DFT results

PBEsol+SOC predicts that HfRu3N4 (space group Pm-3m) has a mean density of states in a window of roughly ±0.2 eV centred on EF of 0.903 states/eV per atom, a max. atomic spin moment ms of 0.680 μB and a max. abs. orbital moment on a single atom of 0.045 μB.

DFT-LDA predicts that monoclinic Tl2BaSn2Te4 (space group C2/m) has a hole effective mass mh* harmonically averaged over directions of 0.198 m₀.